Computed values

[PET-OMat-S+D3(BJ) (machine-learned potential)] triclinic Ta3NbO10 [P1, #1], -3% uniaxial deformation along [100]: energy relative to the unstrained cell = 5.318 meV/atom, uniaxial stress, positive in tension = -4.651 GPa